Calculated properties

clean AlN(11-20), neutral Be atom on Al's site, 1.07 nm² cell / r2SCAN+rVV10 (remark: includes a rearrangement of the surface) / mean length of the Be atom's bonds to the host (in the top atomic layer) 1.67 Å / mean length of the Be atom's bonds to the host (in the second atomic layer) 1.80 Å / mean length of the Be atom's bonds to the host (in the third atomic layer) 1.83 Å / mean length of the Be atom's bonds to the host (in the fourth atomic layer) 1.72 Å / mean length of the Be atom's bonds to the host (in the fifth atomic layer) 1.72 Å